Computed values

Ba1 Ga1 Zn1 (P6/mmm) by r²SCAN → bulk modulus K 37 GPa
beta-lithium orthotantalate by r²SCAN → bulk modulus K 102 GPa
As1 Cu1 Se1 Te1 (P2_1/c) by r²SCAN → bulk modulus K 22 GPa
Zr3C2Cl2 (P-3m1) by GGA-PBEsol → bulk modulus K 38 GPa
O13 Si2 W3 (R-3) by r²SCAN → bulk modulus K 46 GPa
Rh1 Sn1 (P-62m) by r²SCAN → bulk modulus K 147 GPa
thallium bismuth telluride (TlBiTe2) (R-3m) by r2SCAN+rVV10 → bulk modulus K 35 GPa
ordered CsI0.5Cl2.5 (P2_1/m) by r²SCAN → bulk modulus K 10 GPa
As1 Ge1 Se1 (Pnna) by r2SCAN+D4 → bulk modulus K 26 GPa
La1 O1 Si1 (R-3m) by LDA → bulk modulus K 98 GPa
aluminum oxyfluoride (AlOF) (Cmmm) by r²SCAN → bulk modulus K 165 GPa
Co1 Ge2 Li1 Mg1 Ni1 (Pmm2) by r²SCAN → bulk modulus K 72 GPa